| Formula | Space group | System | Functional | Result |
|---|---|---|---|---|
| K₂Tl₄O₇ | P3̄1m | - | r2SCAN meta-GGA | hole effective mass in the ab plane 2.8 m₀; hole effective mass along c 3.5 m₀ |
| MgAu₂Sb | P4/mmm | Sb-121 Moessbauer spectrometry | r2SCAN meta-GGA | isomer shift (IS) at the Sb site relative to InSb -2.47 mm/s; Sb quadrupole interaction eQV_zz 11.84 mm/s; principal EFG component Vzz at the Sb site -27.0 ×10²¹ V/m²; EFG asymmetry parameter η at the Sb site 0.03 |
| Rb₂(N₃)I | P4/mbm | - | r2SCAN+rVV10 | energy offset between the first and second valence bands 0.00 eV |
| CsTl₆Bi₂ | P4/mmm | - | r2SCAN+rVV10 | Cs 5p electron count per atom (filled states) 6.0; occupied Cs 5p band centre relative to EF -9.49 eV; Tl 6s electron count per atom (filled states) 1.6; occupied Tl 6s band centre relative to EF -5.82 eV; Tl 6p electron count per atom (filled states) 1.5; Bi 6s electron count per atom (filled states) 1.8 |
| YFe₂Br₈ | Cm | - | r2SCAN+U+rVV10 shifted to the HSE06 gap | RI (long-wavelength limit) 1.99; electronic contribution to the dielectric constant 3.96; RI at 589 nm 2.10; double refraction at long wavelengths 0.136; Δn at 589 nm 0.126; direct optical absorption onset E_onset at 1 μm⁻¹ 1.75 eV |
| Rb₄K₂BiAs | P6̄m2 | - | r2SCAN+rVV10 | nearest-neighbour K–As distance 3.49 Å; nearest-neighbour K–Bi distance 3.49 Å; minimum Rb–Rb interatomic distance 3.54 Å; nearest-neighbour Rb–As distance 3.60 Å |
| Na4Ce2Br9 | P-3c1 | - | r2SCAN+U | heat of formation -2.0 eV/atom |
| nickel sulfate | P2₁/m | - | r2SCAN+U+rVV10 | mean net atomic charge of Ni from Bader analysis 1.41 e; mean net atomic charge of S from Bader analysis 4.02 e; mean net atomic charge of O from Bader analysis -1.36 e |